Simulation summary

compound; symmetry; method; V/N [Å³/atom]
GeSi7; R3, #146; MACE-MPA-0 (machine-learned potential); 18.7
Mo4S3Se4Te; Pm, #6; PET-OMAD-S+D3(BJ) (machine-learned potential); 18.2